Calculated properties

A Zn atom (in C6H18SbSi2Zn; bonded to Sb, and to O of the surface) of the adsorbed product of the step O-ZnCl* + Sb(SiMe3)3 → O-Zn(Sb(SiMe3)2)* + SiMe3Cl (earlier: ZnCl2 binds at O-H and loses Cl as HCl) on SiO₂(101) (α-cristobalite, single SiOH: 4.9 nm⁻²) (adsorbate coverage of 0.61 per nm²) was studied in r2SCAN ΔSCF on r2SCAN+rVV10 geometries (remark: its lab check passed, but had no case like this; its calibration, in a metal, may not carry over; the product may have lower forms; less sure, as electrons probably drifted into a level that the hole pulls down), where its Zn 2p3/2 core ionization energy (relative to the vacuum level of the surface with no adsorbate, calibrated using one experimental peak) equals 1027.87 eV.